First-principles data

| formula | symmetry | functional | average ħω_LO [meV] |
|---|---|---|---|
| NbO2F | Cc | r2SCAN | 82 |
| Y2Pt2O7 | Fd-3m | r2SCAN | 45 |